Calculated properties

According to GLLB-SC, a sheet of HfSSe [Cm] (2 layers) (remark: doubtful) has an average electron effective mass of 0.44 m0.
At the DFT (r2SCAN) level, LuGe2NbO8 [I-4m2] shows an average electron effective mass of 2.13 m0.
According to DFT (PBE), silicon(IV) oxide [P6322, no. 182] has an average electron effective mass of 0.56 m0. As measured, SiO2 (amorphous) has an electron mass of 0.5 m_e (film, tunnelling effective mass, thermally grown thin oxide, Fowler-Nordheim tunnelling).
According to DFT (PBE), MgCd4S4Te [I-4m2, no. 119] has an average electron effective mass of 0.12 m0.
According to r2SCAN+D4, aluminium monoselenide [C2/m, no. 12] has an average electron effective mass of 0.45 m0.
According to DFT (r2SCAN), Ta2NbVO10 [Pm, no. 6] (remark: doubtful) has an average electron effective mass of 0.93 m0.
According to PW91, Cd2Zn2Se3S [Fmm2, no. 42] has an average electron effective mass of 0.09 m0.
At the WC level, Ag2AlGaTe4 [I-4, no. 82] shows an average electron effective mass of 0.06 m0.
At the revTPSS level, Pb4S2SeTe [C2/m] (remark: doubtful) shows an average electron effective mass of 0.14 m0.
According to vdW-DF-cx, W2Se3Te [C2/m] has an average electron effective mass of 0.52 m0.
According to DFT (PBEsol), CsRbS3 [Cmc21] has an average electron effective mass of 0.67 m0.
At the rev-vdW-DF2 level, a 2D sheet of boron nitride [P-6m2, no. 187] (2 layers) (remark: doubtful) shows an average electron effective mass of 0.95 m0.
According to DFT (PBE), Al8Sb3As3Bi2 [Fmm2, no. 42] has an average electron effective mass of 0.06 m0.
According to PBE+D3(BJ), a 2D sheet of HfZrTiS6 [R3, no. 146] (1 layer) has an average electron effective mass of 0.50 m0.
At the AM05 level, TaNb3N4 [C2, no. 5] (remark: doubtful) shows an average electron effective mass of 0.46 m0.
At the DFT (PBEsol) level, TiZrSnSiO8 [P-1, no. 2] (remark: doubtful) shows an average electron effective mass of 1.89 m0.
At the GFN1-xTB (tight binding) level, SnGe2Si21 [Cm, no. 8] shows an average electron effective mass of 0.37 m0.
At the rVV10 level, a 2D sheet of CdI2-type hafnium(IV) sulfide (2 layers) shows an average electron effective mass of 0.46 m0.
According to PBE+D3(BJ), a 2D sheet of InGaSe2 [P63mc, no. 186] (2 layers) has an average electron effective mass of 0.14 m0.
According to r2SCAN+D3(BJ), a 2D sheet of MgCd2Cl6 [P-31m, no. 162] (2 layers) has an average electron effective mass of 0.44 m0.
According to DFT (PBEsol), CsRb3IrCuC4 [P3m1, no. 156] has an average electron effective mass of 0.37 m0.
According to DFT (PBEsol), Al6As2PSb3 [P31m] (remark: doubtful: the gap is so narrow that the bands may be inverted) has an average electron effective mass of 0.12 m0.
According to DFT (PBE), NaLiTaNbO6 [R3, no. 146] has an average electron effective mass of 1.40 m0.
According to DFT (PBE), Al2CS [P3m1, no. 156] has an average electron effective mass of 0.38 m0.